Within r2SCAN+rVV10, monoclinic bismuth scandium indium sulfide BiScIn<sub>2</sub>S<sub>6</sub> [P2<sub>1</sub>/m] is found to have a monolayer ionization energy of 3.90 eV, a monolayer electron affinity of 3.47 eV, a monolayer thickness between outermost atomic centers of 11.51 Å, an interlayer d-spacing of the bulk of 10.10 Å and a minimum interatomic separation between neighbouring layers of 3.13 Å.